formula	symmetry	functional	result	measured
rock-salt quicklime	-	GGA-PBEsol	theoretical lowest direct bandgap 3.916 eV	smallest direct gap = 6.88 eV (NaCl type, single crystal, 2 K, direct gap at X point)
ScCu2In3	P6/mmm	GGA-PBEsol	theoretical energy gap 0.00 eV	-
tetragonal Y₄InZn	P4/mmm	OFR2	DOS within ~0.2 eV of E_F 1.173 states/eV per atom	-
YTlS2	C2/m	GGA-PBEsol	Debye temperature from elastic constants 251.9 K	-